| Formula | Space group | Case | Theory | Calculated electronic band gap [eV] |
|---|---|---|---|---|
| PbAl2HfO6 | No. 44 | -3% biaxial strain in the (010) plane, other dimensions held | SCAN | 3.25 |
| Mg4GeSiO8 | P3m1 | +1.6% uniaxial strain along [0001] | GLLB-SC | 7.12 |